{"compound": "ordered FeS0.5Te0.5", "system": "two-dimensional (2D) nanosheet, +1.2% uniaxial strain in its plane, at right angles to a shortest lattice vector", "method": "DFT-PBEsol", "remark": "doubtful", "work function Φ [eV]": 4.33}
{"compound": "ordered Hf0.6Zr0.4N", "space_group": "C2/m", "method": "DFT-PBEsol", "total DOS at the Fermi energy [states/eV per atom]": 0.312}
{"compound": "ordered Mg0.5Zn0.5O", "space_group": "P-4m2", "method": "SevenNet-0 (machine-learned potential)", "remark": "without LO-TO splitting", "highest phonon wavenumber at q = 0 (without LO–TO splitting) [cm^-1]": 514}
{"compound": "InBSb2", "space_group": "P-4m2", "system": "+3% uniaxial strain along [001]", "method": "RPBE", "calculated VBM–CBM gap [eV]": 0.00}
{"compound": "Al2RuFeO6", "space_group": "R3", "method": "PET-OMat-S (machine-learned potential)", "remark": "without LO-TO splitting", "highest phonon wavenumber at q = 0 (without LO–TO splitting) [cm^-1]": 649}
{"compound": "LaZrNO2", "space_group": "Pmma", "method": "DFT-PBE", "electron effective mass [m_e]": 0.51}
{"compound": "W4Te3S5", "system": "sheet, -1.5% biaxial strain in its plane", "method": "PET-OMat-S (machine-learned potential)", "strain-induced change in total energy [meV/atom]": 5.538, "average in-plane stress (tensile positive) [N/m]": -1.821}
{"compound": "Sn2Ge2SSe3", "space_group": "Pm", "system": "+5.4% shear strain between [010] and [001]", "method": "DFT (LDA)", "orientationally averaged effective hole mass (harmonic average) [m_e]": 0.356, "strain-induced change in total energy [meV/atom]": 3.515, "σ_shear [GPa]": 0.898}
{"compound": "HfZrCN", "space_group": "P3m1", "system": "+2.4% uniaxial strain along [1-100], other dimensions held", "method": "PET-OMat-S (machine-learned potential)", "strain-induced change in total energy [meV/atom]": 9.594, "uniaxial stress (+ tensile, − compressive) [GPa]": 10.01}
{"compound": "Mo2Re2S7Se", "space_group": "P3m1", "method": "PBE+D3(BJ)", "lattice parameter along the a axis [angstrom]": 3.142, "lattice constant c [angstrom]": 24.26, "density [g cm⁻³]": 6.948, "average nearest-neighbor distance ⟨dNN⟩ [angstrom]": 2.408}
{"compound": "AuAg3", "space_group": "Cmmm", "method": "PET-OMat-S (machine-learned potential)", "formation energy per atom [eV/atom]": -0.04}
{"compound": "1T-PtSe2", "space_group": "P-3m1", "method": "DFT (r2SCAN)", "remark": "doubtful", "average vF [10⁵ m/s]": 4.137}